DFT results

Within r2SCAN+U, Ra₂Cr₂Ti₄O₁₃ [No. 12] is found to have a magnetization M of 0.0 μ_B/atom.

Ni₃Rh₄Si [No. 139] was studied in r2SCAN, where its magnetization M equals 0.3 μ_B/atom.

Hf₄FePd [No. 124] was studied in r2SCAN, where its magnetization M equals 0.0 μ_B/atom.

C₁₈H₂₀MnN₄O₈ [No. 2] was studied in r2SCAN+rVV10, where its magnetization M equals 0.1 μ_B/atom.

Rb₂NpF₇ [No. 15] was studied in r2SCAN, where its magnetization M equals 0.2 μ_B/atom.

Within r2SCAN+rVV10, TcBr₃ (technetium tribromide) [No. 59] is found to have a magnetization M of 0.0 μ_B/atom.

Within r2SCAN, MnPd₁₅Au₄ [No. 123] is found to have a magnetization M of 0.4 μ_B/atom.

CsMn(CN)₃ [No. 225] was studied in r2SCAN, where its magnetization M equals 0.1 μ_B/atom.

Hf₂V₂Rh [No. 139] was studied in r2SCAN, where its magnetization M equals 0.0 μ_B/atom.

AgTi4Te8 [F-43m] was studied in r2SCAN+rVV10, where its magnetization M equals 0.0 μ_B/atom.

Within r2SCAN, SrNiUSe₃ [No. 63] is found to have a magnetization M of 0.3 μ_B/atom.

Li₇AmO₆ [No. 146] was studied in r2SCAN, where its magnetization M equals 0.3 μ_B/atom.